DFT results

Compound & Space group & System & Functional & Directionally averaged tensile surface stress [N/m] \\
\hline
barium copper phosphide BaCu2P4 & Fddd & (010) face, top layer 2 P, then BaCu2 & r2SCAN meta-GGA & 0.5 \\
orthorhombic Bi2Se3 & Pnma & (101) surface, ending in Se over Se & r2SCAN+rVV10 & 0.4 \\
CaRu2Ge2 & I4/mmm & (101) surface, ending in half a plane of Ca over Ru & r2SCAN meta-GGA & 0.7 \\
NaCl-type thorium monoantimonide & - & (110) face, top layer half a layer of ThSb, then ThSb & r2SCAN+rVV10 & 1.2 \\
Ca2Pt2Ga3Sn & Cm & (010) surface, ending in Ca2Pt2Ga3Sn over Ca2Pt2Ga3Sn & r2SCAN meta-GGA & 1.7 \\
C12H8Hg2I4N6 & P-1 & (11-1) face, top layer H (out of CH3), then CH2 (out of CH3) and 2 C & r2SCAN+rVV10 & 0.1 \\
Mg-Ga compound Mg2Ga & P-62c & (10-10) face, top layer Mg, then Mg and 2 Ga & r2SCAN meta-GGA & 1.4 \\
U-Co compound UCo & I2_13 & (110) face, top layer U, then UCo & r2SCAN meta-GGA & 2.9 \\